GaBAs2 (No. 160) by PBE (remark: without LO-TO splitting) -> highest Γ-point phonon frequency 626 cm-1